First-principles data

According to PBEsol, the Ti vacancy on Si-terminated C54 TiSi2(111) (ideal cut, with a the shortest axis and c the longest) (remark: the same calculation in r2SCAN missed its lab check on pure metals' adatoms; a lower path may exist; another, rearranged cut of this plane is lower) has a migration barrier parallel to [-110] of 2.84 eV, an effective diffusion barrier along [-110], formation energy plus migration barrier, stoichiometric crystal at 300 °C of 3.91 eV, a migration barrier across [-110] of 2.99 eV and a Q⊥ (E_f + Em) for diffusion perpendicular to [-110], stoichiometric crystal at 300 °C of 4.06 eV.
At the ωB97M-V/SMD//B3LYP-D4 level, the second transition state in the aqueous cleavage of the Ge-Ge bond of Ge(GeH3)2(OH)-GeH3 (a cluster model of germanium) by HF (3 further explicit waters, etchant at 1 mol/L, direct path with no adduct; at this point: H transfer) shows an IAO charge on the central Ge atom of 0.95 e and an IAO-derived partial atomic charge on the Ge being displaced of -0.20 e.
According to RPBE, MoSi2 (I4/mmm) (C11b-type, sheared along [100] on the (010) plane, remaining stresses relaxed to zero) (remark: past the first instability in r2SCAN) has a τ_true at shear strain γ = 17.5% of 26.7 GPa, a τ_true at shear strain γ = 21% of 29.4 GPa, a τ_true at shear strain γ = 24.5% of 31.1 GPa, a τ_true at shear strain γ = 28% of 31.7 GPa, a τ_true at shear strain γ = 31.5% of 31.1 GPa and a τ_true at shear strain γ = 35% of 6.76 GPa.
According to binary-encounter-Bethe (BEB) theory on Hartree-Fock orbitals with an ωB97M-V threshold, gaseous SiO (name: silicon monoxide) has a peak value of the total electron ionisation cross-section Q_ion of 4.46 Å².
At the HSE06 level, O(i)-Hf(In) in ZnGaInO4 (P2/m) (Ga and Zn ordered in rows, charge 0, spin 1/2, on the In site with 6 O at a mean 2.19 Å, about Cs symmetry, nucleus: In with 6 O at 2.13 to 2.28 Å, 3.04 Å from the atom with the most spin, mean of 2 alike) (remark: this charge is never the stable one; the isotropic part lacks core polarization) shows a Fermi contact hyperfine parameter a of ¹¹⁵In of -11.4 MHz and a ¹¹⁵In dipolar hyperfine coupling T (A∥ = A_iso + 2T) of -0.22 MHz.
At the HSE06 on r²SCAN+rVV10 geometries level, a freestanding Hf0.5Zr0.5O2 membrane with (010) faces and 6 cation layers, derived from the monoclinic P21/c polymorph (Hf and Zr ordered on alternate planes, 2 peroxide-forming O added to each side of the 27 Å² slab cell) (remark: this method missed its lab check; the k-mesh can miss a band edge) shows an ionisation energy I from bulk Ev (mean of top and bottom faces) of 8.96 eV.
According to HSE06-D3(BJ)//r²SCAN+rVV10, the reaction O-H* + HfCl4 → O-HfCl3* + HCl (first ligand exchange) on hydroxylated (010) surface of β-Ga2O3 with terminal and bridging OH densities of 5.8 and 5.8 nm⁻², respectively (surface cell area 1.37 nm²) (remark: not checked against measurements) has an adsorption energy before reaction, E(adsorbed) − E(separated) of -2.69 eV, a reaction energy after desorption of the gaseous product, relative to the separated reactants of -0.88 eV, a reaction energy from separated reactants to separated products, best site found of -2.13 eV, a reaction energy excluding product desorption (separated reactants to adsorbed products) of -1.01 eV and an energy required to desorb the gaseous product of 0.13 eV.
According to transition-state theory on rev-vdW-DF2//r²SCAN+rVV10, the reaction SiH2CH3* + H* → SiH2* + CH4(g) (elimination from an adsorbed fragment; the group's CH3 leaves with the other site's H) at neighbouring atoms of two dimers in one row (Si-SiH2CH3 and Si-H) on otherwise H-terminated Si(001)-(2×1) (surface cell area 2.36 nm²) (remark: not checked against measurements) has a common logarithm of the reaction rate constant over the barrier (s⁻¹) at T = 400 °C of -7.5, a common logarithm of the reaction rate constant over the barrier (s⁻¹) at T = 600 °C of -2.9, a common logarithm of the reaction rate constant over the barrier (s⁻¹) at T = 800 °C of 0.0 and a common logarithm of the reaction rate constant over the barrier (s⁻¹) at T = 1000 °C of 2.0.
According to PBEsol ΔSCF on r²SCAN+rVV10 geometries, a C atom (bonded to N and 2 C; C-N 1.36 Å, C-C 1.40 to 1.41 Å) of intact adsorbed benzotriazole on bare, unpassivated (0001) surface of the α polymorph of Al2O3 (adsorbate coverage of 0.73 per nm²) (remark: not checked against measurements) has a core-level C 1s binding-energy shift (relative to C bonded to N and 2 C in gaseous benzotriazole, 1.38, 1.40 and 1.41 Å from its heavy neighbours) of -0.30 eV.
According to RPBE//r²SCAN+rVV10, the reaction O-H* + O-AlMe(OiPr)* → (O)2Al(OiPr)* + CH4 (later ligand exchange; following O-H* + AlMe2(OiPr) → O-AlMe(OiPr)* + CH4; the grafted Al is bonded to one O and one OH of the surface) on amorphous SiO2 with 4.1 OH groups per square nanometer (surface cell area 1.45 nm²) (remark: r2SCAN+rVV10 missed its lab check on barriers; a higher saddle may lie on the way; one patch of a glass that a learned potential made) has an activation energy Ea of 1.08 eV.
At the HSE06 level, a V(O) center in hafnon (HfSiO4) (charge +1, spin 1/2, about Cs symmetry, nucleus: O with 1 Si at 1.61 Å and 2 Hf at 2.13 to 2.29 Å, 1.61 Å from the atom with the most spin, mean of 2 alike) (remark: this charge is never the stable one) shows a p-projected spin magnetization within the atom's PAW sphere of 0.043 electrons.
According to r2SCAN, a Cu(Zr) center in ZrB2 (P6/mmm) (remark: not checked against measurements; may not be converged with the cell's size) has a Cu impurity formation energy, referenced to bulk Cu and bulk Zr of 4.93 eV.
At the RPBE-D3//r²SCAN+rVV10 level, Br2 adsorbed on hydroxylated monoclinic HfO2(-111), with 2.3 terminal OH and 2.3 bridging OH per nm² (coverage 0.76 per nm², intact) (remark: not checked against measurements) shows an adsorption energy E_ads (negative = exothermic) of -0.77 eV.
At the B2GP-PLYP-D3(BJ)//ωB97X-D3(BJ) level, the gas-phase dissociative ionization e⁻ + InMe(OEt) → In(OEt) + CH3⁺ + 2 e⁻ (remark: not checked against measurements) shows a thermodynamic energy threshold E_thr at 0 K of 10.31 eV.
At the optB88-vdW//rev-vdW-DF2 level, the CH2NH adsorbate on the Si termination of HfSi(210) (axis convention b < c < a) (remark: the same calculation in rev-vdW-DF2 missed its lab check) shows an E_ads (negative if bound) of -1.86 eV and a formation energy taking CH4(g), NH3(g) and H2(g) as reference states of 0.48 eV.
According to RPBE//rev-vdW-DF2, the reaction Si2Cl6* → 2 SiCl3* on Ni-terminated δ-Ni2Si(100) (axes b < a < c) (remark: not checked against measurements) has a ΔE of reaction with adsorbates at infinite separation of -1.87 eV.